Calculated properties

* H-Si(110) surface with each top Si atom singly terminated, etch step (*Si)Si(OH)3 + H2O(g) → *SiH + Si(OH)4(g) (H2O breaking the last Si-Si back bond; once the site has reacted with 2 H2O), 1.25 nm² cell: RPBE//r2SCAN+rVV10 (remark: not checked against measurements) reactant adsorption energy (negative if bound) -0.18 eV
* α-cristobalite SiO2(101) with 4.9 single silanols per nm², reaction La-O-H* + SiH(NMe2)3 → La-O-SiH(NMe2)2* + HNMe2 (next cycle's ligand exchange; following O-H* + LaCp3 → O-La(C5H5)2* + CpH and then O-La(C5H5)2* + H2O → O-La(C5H5)(OH)* + CpH and then O-La(C5H5)(OH)* + H2O → O-La(OH)2* + CpH; the grafted La is bonded to two O and two OH of the surface), 1.63 nm² cell: rev-vdW-DF2//r2SCAN+rVV10 (remark: not checked against measurements; the reference surface relaxed to a lower form; the starting fragment isn't quite the equation's) reactant adsorption energy (negative if bound) -1.34 eV, reaction energy after byproduct desorption, relative to the separated reactants -0.87 eV
* β-Si₃N₄(0001) terminated with 6.0 NH₂ and 6.0 NH groups per nm², reaction B-N-H* + Ti(NMe2)4 → B-N-Ti(NMe2)3* + HNMe2 (next cycle's ligand exchange; following N-H* + BCl3 → N-BCl2* + HCl and then N-BCl2* + NH3 → N-BCl(NH2)* + HCl and then N-BCl(NH2)* + NH3 → N-B(NH2)2* + HCl; the grafted B is bonded to one NH of the surface), 1.50 nm² cell: r2SCAN+rVV10 (remark: not checked against measurements) reactant adsorption energy (negative if bound) -0.77 eV, reaction energy after byproduct desorption, relative to the separated reactants -0.51 eV, E(adsorbed products before desorption) − E(separated reactants) -0.97 eV, gaseous product desorption energy 0.47 eV
* H-Ge(111) surface with each top Ge atom singly terminated, etch step (*Ge)GeH2(OH) + HF(g) → *GeH + GeH2F(OH)(g) (HF breaking the last Ge-Ge back bond), 1.25 nm² cell: r2SCAN+rVV10 (remark: not checked against measurements) reactant adsorption energy (negative if bound) -0.55 eV, reaction energy ΔE_r (free reactants → free products) -0.08 eV, ΔE_rxn from isolated reactants to adsorbed products (before desorption) -0.34 eV, desorption energy of the gas-phase product 0.26 eV